{"formula": "diamond cubic Si", "sg": "Fd-3m", "case": "Ga-vacancy complex (Ga_{Si}–V_{Si}), charge 0, spin 1/2, about Cs symmetry, nucleus: Si with 3 Si at 2.34 to 2.35 Å, with the most spin", "xc": "r2SCAN on HSE06 geometries", "remark": "the isotropic part lacks core polarization", "Si-29 contact hyperfine constant [MHz]": -331, "anisotropic HF interaction constant b for ²⁹Si (defined by A∥ = a + 2b) [MHz]": -53.6}